DFT results

r2SCAN ΔSCF on r2SCAN+rVV10 geometries run on clean hexagonal La2O3(0001), surface O atom (bonded to 3 La, and to Si of the adsorbate; 0.7 Å above the adsorbate-free surface's top heavy atom; one of 2 alike) beside reacted Si2Cl6 (split into Cl4Si2 (on La and O) and 2 × Cl (on La)), coverage 0.83 × 10¹⁴ cm⁻² (remark: its lab check passed, but had no case like this; the substrate's O line converged slowly; other products may be lower) finished: initial-state component of the O 1s binding energy shift with respect to the substrate line = 1.46 eV
r2SCAN ΔSCF run on monoclinic HfO2 (P21/c), Ba on Hf's site next to N on O's site, charge +3, on the O site with 3 Hf at 2.04 to 2.14 Å, atom: O with 1 N at 1.26 Å, 2 Hf at 2.21 to 2.66 Å and 1 Ba at 2.50 Å, 1.3 Å from the defect (remark: such values missed their lab check) finished: initial-state term of ΔEB(O 1s) (defective minus perfect crystal, same site) = 4.64 eV
PBEsol ΔSCF on HSE06 geometries run on a-Al2O3 on a-InGaZnO4, O atom (bonded to 1 H at 0.98 Å, 1 Zn at 1.96 Å and 1 Ga at 1.99 Å; bonded to the added H; 1.7 Å into the amorphous InGaZnO4 from the interface) at Cu on Ga's site with added H (charge 0; spin moment 1 μB; 1.5 Å into the amorphous InGaZnO4 from the interface) in a stack (remark: atoms' shifts narrowly missed their lab check; one small model of the interface; includes a wider rearrangement of the stack) finished: contribution of initial-state effects to the oxygen 1s XPS shift compared with the same atom without the defect = 1.39 eV, final-state term of ΔEB(O 1s) relative to the same atom in the defect-free model = 0.57 eV
r2SCAN ΔSCF on r2SCAN+rVV10 geometries run on fluorinated wurtzite ZnO(10-10) (F coverage 11.9 nm⁻²), surface O atom (bonded to Zn, and to W of the adsorbate; 0.2 Å above the adsorbate-free surface's top heavy atom) beside reacted WF6 (split into F5W (on O and Zn) and F (on Zn)), coverage 0.75 × 10¹⁴ cm⁻² (remark: its lab check passed, but had no case like this; the surface is metastable, as it has a lower form; other products may be lower) finished: initial-state component of the O 1s binding energy shift with respect to the substrate line = 1.02 eV